First-principles data

We ran r²SCAN+rVV10 on Br-substituted m-HfO<sub>2</sub>(-111), initially bare, with 6.9 O per nm² removed and 2 Br added for each (cell area 1.31 nm²) (remark: a rebuilt layer, which a real surface needn't reach) and found that its mean bond distance from surface Hf carrying 2 added Br to its back-bonded O neighbors, intact bonds, after modification is 2.103 angstrom.